sigma-9 (221)[1-10] symmetric tilt grain boundary in bcc Mo containing N, solute coverage of one atom per 0.89 nm² | DFT-PBEsol (remark: only its sign in r2SCAN was checked against measurements) | Rice-Wang embrittlement energy per solute atom, signed negative for embrittlers and positive for cohesion enhancers, solute not redistributed after cleavage 0.03 eV
gas-phase dissociation of the loosely bound CH$_{2}$FCHF⁻ complex into CH$_{2}$F⁻ and CHF, parent molecule: 1,2-difluoroethyl radical | ωB97M-V//ωB97X-D3(BJ) (remark: not checked against measurements) | 0 K dissociation energy 5.61 eV
the reaction SiHN(C(CH3)(NCH3))(CH3)* → Me-amd* + SiH* on Ru(0001), Me-amd: N,N'-dimethylacetamidinate | harmonic transition-state theory on rev-vdW-DF2 (remark: this method missed its lab check on barriers) | lg(k$_{fwd}$/s⁻¹) at 200 °C 10.2 | lg(k$_{fwd}$/s⁻¹) at 300 °C 10.8 | lg(k$_{fwd}$/s⁻¹) at 400 °C 11.3 | log10 k$_{b}$ (s⁻¹ per site, unit coverages) at 300 °C 8.3
a-Al$_{2}$O$_{3}$ with a surface OH coverage of 7.2 per nm², reaction O-H* + MoCl5 → O-MoCl4* + HCl at a full inhibitor layer of butylsilane (bound by SiH3(nBu) + H* → SiC4H11* + H2; 2.7 per nm²), 1.11 nm² supercell | r²SCAN+rVV10 (remark: an unconfirmed saddle; one patch of a glass that a learned potential made; the slab has a lower form) | transition-state H–Cl distance (reacting atoms) 1.47 Å | transition-state Mo–O distance (reacting atoms) 2.03 Å | transition-state O–H distance (reacting atoms) 1.34 Å | transition-state Mo–Cl distance (reacting atoms) 2.63 Å
amorphous In-Zn-O with In:Zn = 1:1, Zn atom (bonded to 4 O; 3.90 Å from the defect) at an O vacancy (charge +2; the missing O was bonded to 3 In; nearest metals In at 1.9 Å, In at 2.1 Å, In at 2.6 Å, Zn at 2.9 Å and Zn at 3.3 Å) | DFT-r2SCAN (remark: such values missed their lab check; a learned potential made the glass) | ⁶⁷Zn C_Q 10.0 MHz | asymmetry η$_{Q}$ of the quadrupole coupling tensor 0.87
AlMe3 adsorbed on Ge(100)-(2×1), with one SH and one H on each dimer, and every SH on the same side of the row, coverage 0.78 per nm², intact | r²SCAN+rVV10 (remark: not checked against measurements; at best metastable, as a reacted form is lower in r2SCAN+rVV10) | adsorption energy relative to ½ Al2Me6 -0.23 eV
gaseous TaCl4(SMe), name: tetrachloro(methanethiolato)tantalum | ωB97M-V//ωB97X-D3(BJ) | S 3p contribution to the orbital from which the electron is removed in vertical ionisation 74 % | Cl 3p contribution to the orbital from which the electron is removed in vertical ionisation 11 % | Ta 5d contribution to the orbital from which the electron is removed in vertical ionisation 7 % | H 1s contribution to the orbital from which the electron is removed in vertical ionisation 4 % | rms radius of the orbital vacated by ionization without geometry relaxation 1.8 Å
clean Rh(111), N atom (in C2H6NSi; bonded to 2 C and Si) of reacted SiH3(NMe2) (split into C2H6NSi (on Rh) and 3 × H (on Rh)), adsorbate coverage of 1.01 per nm² | r²SCAN on r²SCAN+rVV10 geometries (remark: other products may be lower) | ground-state q$_{Bader}$(N) -1.59 e | QTAIM charge of N in the presence of the core hole, including the hole's charge -1.35 e | Bader electron gain ΔN of the adsorbate in response to core ionization (overestimates the transferred charge) 0.80
an O vacancy near the interface of amorphous SiO2 on amorphous InGaZnO4, 6.4 Å into the amorphous InGaZnO4 from interface 1 | TASK (remark: one site in one model; a metastable level in HSE06; the glass itself may hold the carrier; a nearby site is lower; a lower state of another sort isn't counted; a lower structure may be missing; the same calculation in HSE06 missed its lab check) | (+2/+1) charge transition level above the VBM of amorphous InGaZnO$_{4}$ 2.42 eV
amorphous Ga-Zn-O with Ga:Zn = 5:1, O atom (bonded to 3 Ga; 2.16 Å from the defect) at interstitial H (charge -1; as a hydroxyl; nearest metals Ga at 2.3 Å, Zn at 2.4 Å, Ga at 2.5 Å, Ga at 2.6 Å and Ga at 2.7 Å) | HSE06 on r²SCAN geometries (remark: such values missed their lab check; a learned potential made the glass; metals trap two of the electrons, and in HSE06 such forms are almost never as stable as charge +1; includes a lasting rearrangement of the glass) | ¹⁷O C_Q 5.63 MHz
pseudomorphic Ru on Rh(110) | DFT-PBEsol (remark: the same calculation in r2SCAN+rVV10 missed its lab check on wetting) | energy change per atom on transferring metal from its unstrained bulk to monolayer 1 (negative when it wets) 0.43 eV | incremental formation energy per atom of layer 2 vs. unstrained bulk metal 0.03 eV | incremental formation energy per atom of layer 3 vs. unstrained bulk metal 0.09 eV | change in surface free energy from the first ML at 0 K, with the metal chemical potential set to the bulk metal 0.69 J m-2 | adsorption energy per atom of the first monolayer, free-atom reference (positive = exothermic) 7.33 eV | energy per film atom to move the first monolayer from on top of the substrate to just below its top layer -0.36 eV
wurtzite GaN, pair made of substitutional zinc on the gallium site and substitutional oxygen on the nitrogen site, charge state 0 | DFT-r2SCAN (remark: such values missed their lab check, which had only other elements) | initial-state Ga 2p core-level binding-energy shift relative to the perfect crystal, averaged over 3 atoms 2.5 Å from the defect center 0.36 eV | initial-state Ga 2p core-level binding-energy shift relative to the perfect crystal, averaged over 2 atoms 3.8 Å from the defect center -0.15 eV | initial-state Ga 2p core-level binding-energy shift relative to the perfect crystal, averaged over 2 atoms 4.0 Å from the defect center -0.15 eV
substrate-free HfO$_{2}$ film with a thickness of 8 cation layers, cut parallel to the (011) plane of the polar Pca21 crystal, P ∥ c, F⁻(ads) on the P+ face and substitutional F_O on the P− face, 1 of each per 37 Å² cell | r²SCAN+rVV10 (remark: not checked against measurements) | ECN of cation layer 1 from the P+ surface 5.5 | ECN of cation layer 2 from the P+ surface 6.5 | ECN of cation layer 3 from the P+ surface 6.8 | ECN of cation layer 4 from the P+ surface 6.7 | ECN of cation layer 5 from the P+ surface 6.7 | ECN of cation layer 6 from the P+ surface 6.7
the reaction SiF4* → SiF3* + F* on W(110) | harmonic transition-state theory on RPBE//rev-vdW-DF2 (remark: DFT didn't follow the whole path) | log10 k$_{b}$ (s⁻¹ per site, unit coverages) at 300 °C 4.4 | base-10 logarithm of the reactive sticking coefficient at 300 °C -9.1
cubic GaP, substitutional tin on the phosphorus site | DFT-HSE06 | Sn–Ga nearest-neighbour bond length for charge +1 2.51 Å | Sn displacement from the ideal lattice site, charge state +1 0.09 Å | Sn–Ga nearest-neighbour bond length for charge 0 2.49 Å | Sn displacement from the ideal lattice site, charge state 0 0.03 Å | Sn–Ga nearest-neighbour bond length for charge -1 2.49 Å | Sn displacement from the ideal lattice site, charge state -1 0.02 Å
ordered Ge$_{0.25}$Si$_{0.75}$ [P-4m2, no. 115], arsenic interstitial defect, ordered phase of the alloy | DFT-HSE06 (remark: a lower state may be missing; a charge may not be stable; this method missed its lab check) | ε(0/+) − E$_{v}$ 0.47 eV | E$_{c}$ − ε(0/+) 0.46 eV | ε(-/0) − E$_{v}$ 0.59 eV | E$_{c}$ − ε(-/0) 0.33 eV
B3 AlAs, substitutional phosphorus on the aluminum site, neutral charge state, defect density 1×10²⁰ cm⁻³ | r²SCAN + T-matrix and Boltzmann transport (remark: this method missed its lab check) | average phonon-defect scattering rate at 0.5 THz 0.24 ns⁻¹ | average phonon-defect scattering rate at 1 THz 5.4 ns⁻¹ | average phonon-defect scattering rate at 1.5 THz 66 ns⁻¹ | average phonon-defect scattering rate at 2 THz 240 ns⁻¹ | average phonon-defect scattering rate at 3 THz 70 ns⁻¹ | average phonon-defect scattering rate at 4 THz 53 ns⁻¹
adsorbed SiCl$_{2}$ on TMS-capped α-cristobalite SiO$_{2}$(101), 2.4 O-TMS/nm² and 2.4 OH/nm², coverage 0.61 per nm², reacted: SiCH3Cl2 (with CH3 from the surface, on Si) | RPBE-D3//r²SCAN+rVV10 (remark: not checked against measurements; one of several forms of this termination; other products may be lower) | reactive adsorption energy E$_{ads}$ vs. gas-phase adsorbate (more negative = stronger binding) -1.69 eV
single H substituting for one O in amorphous In–Zn oxide of composition In:Zn = 2:1, average over 3 sites with 4 In around the site | DFT-HSE06 (remark: a learned potential made the glass; not checked against measurements) | ΔE per H for filling the vacancy from H$_{2}$(g), q = 0 (empty) → +1 (filled), E$_{F}$ = E$_{CBM}$ (negative = favorable) -0.72 eV
[SnF$_{3}$(OH)(H$_{2}$O)$_{2}$] (solvent: water), octahedral, S = 0 | ωB97M-V/SMD//B3LYP-D4 with no outer waters | WBI_min(Sn–F) 0.48 | largest Wiberg index of any bond between tin and fluorine 0.50 | Sn–OH Wiberg bond index 0.66 | Wiberg bond order between Sn and coordinated water 0.32
gaseous Al2(NEt2)2(tBu)2Cl2 in the saturated vapor over solid Al2(NEt2)2(tBu)2Cl2, molecular crystal, P-1, Z = 1 per primitive cell, hypothetical packing taken from the Ga analogue | r²SCAN+rVV10//rev-vdW-DF2 (remark: the same calculation in rev-vdW-DF2 missed its lab check on differences between like compounds; melting and decomposition are ignored) | mole fraction in the saturated vapor at a total pressure of 1 Torr 1
gas-phase addition reaction of VOCl$_{3}$ with H$_{2}$O giving V(OH)$_{2}$Cl$_{3}$ | ωB97M-V//ωB97X-D3(BJ) (remark: not checked against measurements) | activation enthalpy at 298 K relative to the separated reactants on the singlet surface 141.0 kJ/mol
PtSi thermal ALD (Pt(PF$_{3}$)$_{4}$ → Si$_{2}$H$_{6}$ pulse sequence) on PtSi(011) (Si-terminated, b < a < c), doses: 10 Pa for 2 s then 100 Pa for 10 s, with 5 s purges | a mean-field microkinetic model on optB88-vdW//rev-vdW-DF2 (worse than guessing on published processes) (remark: this model missed its lab check; growth from the precursor alone may be false; its growth probably isn't truly self-limited; saturation is unsure, as dense layers rebuild the surface) | T$_{low}$ of the atomic layer deposition window, scanned from 50 to 400 °C 175 °C | top of the ALD temperature window over a 50 to 400 °C sweep 250 °C
bixbyite In$_{2}$O$_{3}$, substitutional yttrium on the indium site, In site with C2 symmetry, neutral charge state, defect concentration 1×10²⁰ cm⁻³, T = 300 K, RTA | PBEsol (partly with r²SCAN force constants) + T-matrix and Boltzmann transport (remark: the same calculation in r2SCAN missed its lab check) | phonon frequency f_50 at 50% of the accumulated κ$_{ph}$ 1.5 THz | phonon mean free path at 50% cumulative thermal conductivity 120 nm
YAu$_{2}$Si$_{2}$ [I4/mmm, no. 139], geometry optimized at the r²SCAN level | LAK | average Fermi velocity 8.89 ×10⁵ m/s
ZB GaN containing 4.17% calcium and 4.17% zirconium (cation basis), 0 GPa, Ga$_{44}$Ca$_{2}$Zr$_{2}$N$_{48}$ quasirandom supercell, single configuration | DFT-PBEsol (remark: not checked against measurements) | energy referenced to the wurtzite polymorph 31.1 meV per formula unit
amorphous In-Ga-O with In:Ga = 3:1, O atom (bonded to 4 In; 3.72 Å from the defect) at an O vacancy (charge +2; the missing O was bonded to 3 In and 1 Ga; nearest metals In at 2.2 Å, Ga at 2.3 Å, In at 2.3 Å, In at 2.8 Å and Ga at 3.1 Å) | LAK on r²SCAN geometries (remark: such values missed their lab check; a learned potential made the glass) | ¹⁷O C_Q -1.88 MHz
the reaction IrH(PF3)3* → IrH(PF3)2* + PF3* on Ir(111) | harmonic transition-state theory on r²SCAN+rVV10//rev-vdW-DF2 (remark: the same calculation in rev-vdW-DF2 missed its lab check on barriers; the saddle is mainly another motion than the bond's breaking) | lg(k$_{fwd}$/s⁻¹) at 200 °C 11.9 | lg(k$_{fwd}$/s⁻¹) at 300 °C 11.9 | lg(k$_{fwd}$/s⁻¹) at 400 °C 12.0 | log10 k$_{b}$ (s⁻¹ per site, unit coverages) at 300 °C 6.1
Cr–Fe pair (neutral atoms, isolated), lowest electronic state found, relative to the separated-atom limit | scalar-relativistic PBE0 (remark: not checked against measurements) | E$_{int}$ at R = 0.2 Å 11435.9 eV | E$_{int}$ at R = 0.25 Å 6940.9 eV | E$_{int}$ at R = 0.3 Å 4440.8 eV | E$_{int}$ at R = 0.35 Å 2996.2 eV | E$_{int}$ at R = 0.4 Å 2117.7 eV | E$_{int}$ at R = 0.45 Å 1534.8 eV
gas-phase reaction AsBr3 + NH3 → AsBr2(NH2) + HBr | r²SCAN-D4//PBE0-D3(BJ) (remark: not checked against measurements) | heat of reaction at 298 K (ΔH, negative if exothermic) 50.3 kJ/mol
an adatom of Cu on free-standing monolayer phosphorene | r²SCAN+rVV10 (remark: such values missed their lab check) | ε(0/+) − E$_{v}$ 0.50 eV | E$_{c}$ − ε(0/+) 0.53 eV | (+1/0) transition level referenced to vacuum -4.70 eV | ε(-/0) − E$_{v}$ 1.09 eV | E$_{c}$ − ε(-/0) -0.06 eV | (0/-1) transition level referenced to vacuum -4.11 eV
solid Ti(C5H12N3)2(C5H5)Cl (C5H12N3 has SMILES CN(C)C(=[N-])N(C)C), molecular crystal, SG P21/c, 4 f.u./primitive cell | rev-vdW-DF2 (remark: this method missed its lab check on differences between like compounds; this functional's sublimation energies depend on the pseudopotentials) | electronic sublimation energy (no vibrational corrections) 168.2 kJ/mol | molar enthalpy of sublimation at T = 298 K, taken as the electronic sublimation energy minus 2RT 163.2 kJ/mol | cohesive energy of the crystal relative to unrelaxed molecules 185.1 kJ/mol | negative of the monomer deformation energy in the crystal (−E$_{def}$) -16.9 kJ/mol